First-principles data

NbSi4Ti in C2/m, #12 (ε_biax = +3% in the (001) plane) was studied in DFT-r2SCAN, where its longest distance from Ti to its first shell of neighbours equals 2.952 Å and its strain normal to the (001) plane equals -1.772 %.